First-principles data

| Crystal | Symmetry | Case | Functional | Work function φ [eV] |
|---|---|---|---|---|
| NbAs2 | C2/m | (100) surface, 12.2 Å film | DFT (r2SCAN) | 4.88 |